DFT results

Q: What does rev-vdW-DF2 give for an ordered monolayer of the carboxylic acid C5H10O2 (R-COOH → RCOO* + ½ H2, R = butyl) on bare NiAl(110) (3.46 molecules per nm², 2 per cell) (remark: this kind of calculation missed its lab check; such changes were mostly too negative)?
A: The change in work function on coating is -1.54 eV.

Q: What does rev-vdW-DF2 give for an ordered monolayer of the carboxylic acid C8H8O2 (R-COOH → RCOO* + H*, R = benzyl, H* on a surface anion) on adsorbate-free anatase TiO2(101) (3.45 molecules per nm², 2 per cell) (remark: this kind of calculation missed its lab check; such changes were mostly too negative)?
A: The change in work function on coating (the step in the vacuum level, with no band bending) is -1.15 eV.

Task: estimate the optB88-vdW on rev-vdW-DF2 geometries result for an ordered monolayer of the alkene C14H28 (C-H* + R-CH=CH2 → C-CH2CH2R*, R = dodecyl) on diamond(111), with one H on each top C atom (5.21 molecules per nm², 2 per cell) (remark: this kind of calculation missed its lab check; such changes were mostly too negative).
Answer: change in work function on coating (the step in the vacuum level, with no band bending) -0.43 eV

Q: What does rev-vdW-DF2 give for an ordered monolayer of the amine C10H6F17N (R-NH2 → RNH2*, R = 1H,1H,2H,2H-perfluorodecyl) on bare GeO2(110) in the rutile structure (2.8 molecules per nm², 1 per cell) (remark: this kind of calculation missed its lab check; sensitive to the slab's thickness; such changes were mostly too negative)?
A: The change in work function on coating (the step in the vacuum level, with no band bending) is -1.38 eV.

Task: estimate the BEEF-vdW on rev-vdW-DF2 geometries result for an ordered monolayer of the phosphonic acid C4H11O3P (R-PO(OH)2 → RPO3H* + H*, R = butyl, H* on a surface anion) on adsorbate-free RuO2(110) (5.1 molecules per nm², 2 per cell) (remark: this kind of calculation missed its lab check; r2SCAN+rVV10's magnetism here may be an artefact; such changes were mostly too negative; not every molecule is bonded to the surface; a proton has passed between the heads, so the equation gives their average form; without spin, though the layer may be magnetic).
Answer: change in work function on coating -0.47 eV

Q: What does BEEF-vdW on rev-vdW-DF2 geometries give for an ordered monolayer of the phosphonic acid C4H11O3P (R-PO(OH)2 → RPO3H* + ½ H2, R = butyl) on bare Cu(110) (3.72 molecules per nm², 1 per cell) (remark: this kind of calculation missed its lab check; such changes were mostly too negative; a thicker slab binds a little more weakly)?
A: The change in work function on coating is -0.55 eV.

Q: What does optB88-vdW on rev-vdW-DF2 geometries give for an ordered monolayer of the thiol C11H24S (R-SH → RS* + ½ H2, R = undecyl) on clean Ir(111) single-crystal surface (5.24 molecules per nm², 1 per cell) (remark: this kind of calculation missed its lab check; such changes were mostly too negative; noisy by about 0.05 eV)?
A: The change in work function on coating is -2.34 eV.

Q: What does r2SCAN+rVV10 on rev-vdW-DF2 geometries give for an ordered monolayer of the amine C4H11N (R-NH2 → RNH2*, R = butyl) on bare SnO2(110) in the rutile structure (4.66 molecules per nm², 2 per cell) (remark: this kind of calculation missed its lab check; sensitive to the slab's thickness; such changes were mostly too negative; not every molecule is bonded to the surface)?
A: The change in work function on coating (the step in the vacuum level, with no band bending) is -2.21 eV.

Q: What does rev-vdW-DF2 give for an ordered monolayer of the phosphonic acid C6H2F5O3P (R-PO(OH)2 → RPO3H* + ½ H2, R = pentafluorophenyl) on clean Au(111) single-crystal surface (3.92 molecules per nm², 2 per cell) (remark: this kind of calculation missed its lab check; such changes were mostly too negative; without the herringbone reconstruction)?
A: The change in work function on coating is 0.57 eV.

Task: estimate the r2SCAN+rVV10 on rev-vdW-DF2 geometries result for an ordered monolayer of the phosphonic acid C6H7O3P (R-PO(OH)2 → RPO3H* + H*, R = phenyl, H* on a surface anion) on bare monoclinic ZrO2(001) (2.48 molecules per nm², 2 per cell) (remark: this kind of calculation missed its lab check; such changes were mostly too negative; the surface may rebuild to a lower form; protons moved, so the layer isn't quite the equation's product; includes a rearrangement of the surface).
Answer: change in work function on coating (the step in the vacuum level, with no band bending) -1.99 eV

Task: estimate the rev-vdW-DF2 result for an ordered monolayer of the sulfonic acid C18H38O3S (R-SO3H → RSO3* + ½ H2, R = octadecyl) on adsorbate-free TiN(100) (3.2 molecules per nm², 2 per cell) (remark: this kind of calculation missed its lab check; such changes were mostly too negative).
Answer: change in work function on coating 0.53 eV

Q: What does optB88-vdW on rev-vdW-DF2 geometries give for an ordered monolayer of the aminosilane C11H19NSi (O-H* + R-SiMe2(NMe2) → O-SiMe2R* + HNMe2, R = benzyl) on 4H-SiC(0001), with one OH on each top Si atom (3.05 molecules per nm², 2 per cell) (remark: this kind of calculation missed its lab check; on the hexagonally stacked one of this polytype's two terraces; such changes were mostly too negative; the uncoated slab has two close forms, which differ in work function)?
A: The change in work function on coating (the step in the vacuum level, with no band bending) is -0.18 eV.

Task: estimate the r2SCAN+rVV10 on rev-vdW-DF2 geometries result for an ordered monolayer of the aminosilane C14H16F17NSi (O-H* + R-SiMe2(NMe2) → O-SiMe2R* + HNMe2, R = 1H,1H,2H,2H-perfluorodecyl) on HfO2(001) (monoclinic), hydroxylated, 7.6 bridging OH·nm⁻² (2.53 molecules per nm², 2 per cell) (remark: this kind of calculation missed its lab check; such changes were mostly too negative).
Answer: change in work function on coating (the step in the vacuum level, with no band bending) 0.51 eV

Task: estimate the r2SCAN+rVV10 on rev-vdW-DF2 geometries result for an ordered monolayer of the carboxylic acid C12H22O2 (R-COOH → RCOO* + ½ H2, R = undec-10-enyl) on clean Rh(111) single-crystal surface (4.6 molecules per nm², 2 per cell) (remark: this kind of calculation missed its lab check; such changes were mostly too negative).
Answer: change in work function on coating -1.23 eV

Q: What does BEEF-vdW on rev-vdW-DF2 geometries give for an ordered monolayer of the phosphonic acid C8H19O3P (R-PO(OH)2 → RPO3* + H2, R = octyl) on clean Ag(111) single-crystal surface (3.97 molecules per nm², 2 per cell) (remark: this kind of calculation missed its lab check; such changes were mostly too negative)?
A: The change in work function on coating is 0.79 eV.

Task: estimate the rev-vdW-DF2 result for an ordered monolayer of the sulfonic acid C12H26O3S (R-SO3H → RSO3* + ½ H2, R = dodecyl) on adsorbate-free RuAl(110) (3.19 molecules per nm², 2 per cell) (remark: this kind of calculation missed its lab check; r2SCAN+rVV10's magnetism here may be an artefact; such changes were mostly too negative).
Answer: change in work function on coating -0.87 eV

Task: estimate the rev-vdW-DF2 result for an ordered monolayer of the carboxylic acid C5H10O2 (R-COOH → RCOO* + H*, R = butyl, H* on a surface anion) on bare hexagonal La2O3(0001) (3.74 molecules per nm², 2 per cell) (remark: this kind of calculation missed its lab check; such changes were mostly too negative; includes a rearrangement of the surface).
Answer: change in work function on coating (the step in the vacuum level, with no band bending) -0.94 eV

Task: estimate the BEEF-vdW on rev-vdW-DF2 geometries result for an ordered monolayer of the phosphonic acid C7H9O3P (R-PO(OH)2 → RPO3H* + ½ H2, R = benzyl) on clean W(110) single-crystal surface (3.54 molecules per nm², 1 per cell) (remark: this kind of calculation missed its lab check; such changes were mostly too negative).
Answer: change in work function on coating -2.45 eV

Task: estimate the optB88-vdW on rev-vdW-DF2 geometries result for an ordered monolayer of the amine C4H11N (R-NH2 → RNH2*, R = butyl) on clean Nb(110) single-crystal surface (5.21 molecules per nm², 2 per cell) (remark: this kind of calculation missed its lab check; such changes were mostly too negative; noisy by about 0.05 eV).
Answer: change in work function on coating -2.79 eV

Task: estimate the optB88-vdW on rev-vdW-DF2 geometries result for an ordered monolayer of the aminosilane C14H16F17NSi (O-H* + R-SiMe2(NMe2) → O-SiMe2R* + HNMe2, R = 1H,1H,2H,2H-perfluorodecyl) on Si(111), with one OH on each top Si atom (2.61 molecules per nm², 1 per cell) (remark: this kind of calculation missed its lab check; such changes were mostly too negative).
Answer: change in work function on coating (the step in the vacuum level, with no band bending) 0.85 eV

Q: What does r2SCAN+rVV10 on rev-vdW-DF2 geometries give for an ordered monolayer of the aminosilane C15H36N2Si (O-H* + R-SiMe2(NMe2) → O-SiMe2R* + HNMe2, R = 11-aminoundecyl) on α-quartz SiO2(0001) with 9.7 geminal silanols per nm² (1.95 molecules per nm², 2 per cell) (remark: this kind of calculation missed its lab check; such changes were mostly too negative)?
A: The change in work function on coating (the step in the vacuum level, with no band bending) is -0.86 eV.

Task: estimate the optB88-vdW on rev-vdW-DF2 geometries result for an ordered monolayer of the carboxylic acid C11H5F17O2 (R-COOH → RCOO* + H*, R = 1H,1H,2H,2H-perfluorodecyl, H* on a surface anion) on bare tetragonal SrTiO3(001), SrO-ended (1.65 molecules per nm², 1 per cell) (remark: this kind of calculation missed its lab check; such changes were mostly too negative).
Answer: change in work function on coating (the step in the vacuum level, with no band bending) 1.25 eV

Q: What does rev-vdW-DF2 give for an ordered monolayer of the carboxylic acid C5H10O2 (R-COOH → RCOO* + H*, R = butyl, H* on a surface anion) on adsorbate-free MgO(100) (3.25 molecules per nm², 2 per cell) (remark: this kind of calculation missed its lab check; such changes were mostly too negative)?
A: The change in work function on coating (the step in the vacuum level, with no band bending) is 0.45 eV.

Task: estimate the r2SCAN+rVV10 on rev-vdW-DF2 geometries result for an ordered monolayer of the thiol C2H6S (R-SH → RS* + H*, R = ethyl, H* on a surface anion) on bare wurtzite ZnO(10-10) (4.47 molecules per nm², 3 per cell) (remark: this kind of calculation missed its lab check; such changes were mostly too negative).
Answer: change in work function on coating (the step in the vacuum level, with no band bending) -0.77 eV

Task: estimate the r2SCAN+rVV10 on rev-vdW-DF2 geometries result for an ordered monolayer of the alkyne C10H18 (R-C≡CH → RCC* + ½ H2, R = octyl) on clean Ta(110) single-crystal surface (5.21 molecules per nm², 2 per cell) (remark: this kind of calculation missed its lab check; such changes were mostly too negative).
Answer: change in work function on coating -0.99 eV

Task: estimate the rev-vdW-DF2 result for an ordered monolayer of the alcohol C10H5F17O (R-OH → RO* + ½ H2, R = 1H,1H,2H,2H-perfluorodecyl) on bare Mo(110) (2.38 molecules per nm², 1 per cell) (remark: this kind of calculation missed its lab check; such changes were mostly too negative).
Answer: change in work function on coating -0.67 eV

Q: What does BEEF-vdW on rev-vdW-DF2 geometries give for an ordered monolayer of the silanetriol C6H7F9O3Si (O-H* + R-Si(OH)3 → O-Si(OH)2R* + H2O, R = 1H,1H,2H,2H-perfluorohexyl) on hydroxylated α-Al2O3(0001), with 15.3 bridging OH per nm² (2.56 molecules per nm², 1 per cell) (remark: this kind of calculation missed its lab check; such changes were mostly too negative; the silanes aren't cross-linked)?
A: The change in work function on coating (the step in the vacuum level, with no band bending) is 0.89 eV.

Q: What does r2SCAN+rVV10 on rev-vdW-DF2 geometries give for an ordered monolayer of the alkyne C20H38 (R-C≡CH → RCC* + ½ H2, R = octadecyl) on clean Co(0001) single-crystal surface (5.44 molecules per nm², 2 per cell) (remark: this kind of calculation missed its lab check; such changes were mostly too negative)?
A: The change in work function on coating is -1.48 eV.

Q: What does rev-vdW-DF2 give for an ordered monolayer of the thiol C11H24S (R-SH → RS* + H*, R = undecyl, H* on a surface anion) on adsorbate-free AlN(10-10) (2.59 molecules per nm², 2 per cell) (remark: this kind of calculation missed its lab check; such changes were mostly too negative)?
A: The change in work function on coating (the step in the vacuum level, with no band bending) is -0.84 eV.

Q: What does BEEF-vdW on rev-vdW-DF2 geometries give for an ordered monolayer of the amine C18H39N (R-NH2 → RNH2*, R = octadecyl) on bare WC(0001), ending in W (5.47 molecules per nm², 2 per cell) (remark: this kind of calculation missed its lab check; such changes were mostly too negative)?
A: The change in work function on coating is -3.01 eV.

Q: What does rev-vdW-DF2 give for an ordered monolayer of the thiol C2H6S (R-SH → RS* + ½ H2, R = ethyl) on clean Al(111) single-crystal surface (4.15 molecules per nm², 2 per cell) (remark: this kind of calculation missed its lab check; such changes were mostly too negative; a thicker slab binds a little more weakly)?
A: The change in work function on coating is -0.94 eV.

Task: estimate the r2SCAN+rVV10 on rev-vdW-DF2 geometries result for an ordered monolayer of the thiol C8H18S (R-SH → RS* + H*, R = octyl, H* on a surface anion) on bare β-Ga2O3(010) (2.91 molecules per nm², 2 per cell) (remark: this kind of calculation missed its lab check; such changes were mostly too negative).
Answer: change in work function on coating (the step in the vacuum level, with no band bending) -1.06 eV